Calculated properties

amorphous SiO2 with 4.1 OH per 100 Å² of surface, reaction O-H* + RuCpEt(CO)2 → O-Ru(C5H5)(CO)2* + C2H6 (RuCpEt(CO)2 = dicarbonyl(cyclopentadienyl)(ethyl)ruthenium) at a full inhibitor layer of bis(dimethylamino)dimethylsilane (bound by SiMe2(NMe2)2 + H* → SiC4H12N* + C2H7N; 2.1 per nm²), less one molecule per cell,, 10 Pa gas pressure, 1.45 nm² cell
functional: transition-state theory on r2SCAN+rVV10
remark: not checked against measurements; one patch of a glass that a learned potential made; the reference layer relaxed to a lower form; the slab has a lower form; with estimated vibrations
common logarithm of k_des in s⁻¹ for the volatile product at 250 °C: 12.6
log10 of the reactive sticking coefficient at 250 °C: -16.3

amorphous HfO2 with 6.7 OH per 100 Å² of surface, reaction [C4H10O3P]H* + HfI4 → [C4H10O3P]HfI3* + HI at a full inhibitor layer of butylphosphonic acid (bound by BuPO3H2 + OH* → PC4H10O3* + H2O; 3.3 per nm²), 10 Pa gas pressure, 1.19 nm² cell
functional: transition-state theory on optB88-vdW//r2SCAN+rVV10
remark: not checked against measurements; one patch of a glass that a learned potential made; with estimated vibrations
common logarithm of k_des in s⁻¹ for the volatile product at 250 °C: 9.9

H-terminated Si(110) (one H per top-layer Si atom), reaction Ru(dmbd)(CO)3 → Ru(dmbd)(CO)2* + CO (Ru(dmbd)(CO)3 = tricarbonyl(2,3-dimethylbutadiene)ruthenium), 10 Pa gas pressure, 1.25 nm² cell
functional: transition-state theory on ωB97M-V//r2SCAN+rVV10
remark: not checked against measurements
common logarithm of k_des in s⁻¹ for the volatile product at 250 °C: 12.9

amorphous Si3N4 with 4.3 NH2 and 4.3 NH per nm², carrying the product of N-H* + Ru(cymene)(chd) → N-Ru(cymene)(chd·H)*, reaction Ru(cymene)(chd·H)* + H2 → Ru(chd·H)(H2)* + cymene (with the co-reactant's H-H bond parted), 10 Pa gas pressure, 1.16 nm² cell
functional: transition-state theory on HSE06-D3(BJ)//r2SCAN+rVV10
remark: not checked against measurements; its edge-sharing tetrahedra may be unusually reactive; one patch of a glass that a learned potential made; the reference surface relaxed to a lower form; the slab has a lower form; the surface rearranged as it relaxed; with estimated vibrations
common logarithm of k_des in s⁻¹ for the volatile product at 250 °C: 12.8